DFT results

r2SCAN meta-GGA predicts that PtIr$_{7}$N$_{16}$ (P1) has a calculated bandgap energy of 0.00 eV.
HSEsol predicts that Cs$_{16}$Ag$_{8}$BiSc$_{7}$Br$_{48}$ (Fm-3m) has a calculated bandgap energy of 3.45 eV.
HSE06 hybrid DFT predicts that TbCuOS (P4/nmm) (remark: 4f levels left out) has a calculated bandgap energy of 2.73 eV.
HSE06 hybrid DFT gives In$_{2}$GeSe (I-42d) a calculated bandgap energy of 0.49 eV.
r2SCAN meta-GGA gives Co13Ir2 (P-1) a calculated bandgap energy of 0.00 eV.
r2SCAN+U+rVV10 gives LuCu6O8 (Fm-3m) a calculated bandgap energy of 0.22 eV.
r2SCAN+rVV10 predicts that Sc4GeN3 (P63/mmc) has a calculated bandgap energy of 0.00 eV.
r2SCANh gives Mg$_{3}$NiO$_{4}$ (Pm-3m) a calculated bandgap energy of 4.52 eV.